Simulation summary

[PBEsol on HSE06 geometries] MgO [Fm-3m], Ti on Mg's site next to a vacancy of Mg, charge -1, spin 1/2, about Cs symmetry, nucleus: Ti with 6 O at 1.95 to 2.17 Å, part of the defect and with the most spin (remark: not checked against measurements): quadrupole coupling eQVzz/h of ⁴⁷Ti = 31.5 MHz
[DD-PBE0 on HSE06 geometries] rutile TiO2, nearest-neighbor F_O–F_O pair, charge +1, spin 1/2, about C1 symmetry, nucleus: Ti with 6 O at 1.86 to 2.03 Å, 2.87 Å from the atom with the most spin (remark: not checked against measurements; this charge is never the stable one): quadrupole coupling eQVzz/h of ⁴⁷Ti = 24.4 MHz